Simulation summary

Compound & Symmetry & Theory & Remark & Formation energy referenced to the P2/c phases of YTaO4 and LaTaO4 [meV/atom] \\
\hline
LaYTa2O8 & P2 & MS2 & doubtful: it includes the strain energy of another functional's geometry & 12.23 \\